GeWO$_{4}$(20$\bar{1}$) surface (C2/m, #12), against: TiO2 / band alignment (HSE06, as a correction to r2SCAN+rVV10) / E$_{CBM}$ − E$_{CBM}$(rutile TiO$_{2}$) at the HSE06 level 1.37 eV / energy barrier for hole transfer from rutile-phase TiO$_{2}$ calculated with HSE06 -3.68 eV / HSE06 minimum band offset relative to rutile TiO$_{2}$ -3.68 eV
NaSrCu2ScTiS6 (P21), (10-1) surface, against: TiO2 / band alignment (HSE06, as a correction to r2SCAN) / E$_{CBM}$ − E$_{CBM}$(rutile TiO$_{2}$) at the HSE06 level 1.22 eV / energy barrier for hole transfer from rutile-phase TiO$_{2}$ calculated with HSE06 -3.47 eV / HSE06 minimum band offset relative to rutile TiO$_{2}$ -3.47 eV
ordered W$_{0.5}$Mo$_{0.5}$S$_{2}$(001) surface (Pnma, #62), against: TiO2 / band alignment (HSE06, as a correction to r2SCAN+rVV10) / E$_{CBM}$ − E$_{CBM}$(rutile TiO$_{2}$) at the HSE06 level 0.86 eV / energy barrier for hole transfer from rutile-phase TiO$_{2}$ calculated with HSE06 -2.71 eV / HSE06 minimum band offset relative to rutile TiO$_{2}$ -2.71 eV
Sr2Cu2MgZrSe6 (P21/c), (10-1) surface, against: TiO2 / band alignment (HSE06, as a correction to r2SCAN) (remark: about 1.0 eV less on a face of like energy) / E$_{CBM}$ − E$_{CBM}$(rutile TiO$_{2}$) at the HSE06 level 1.64 eV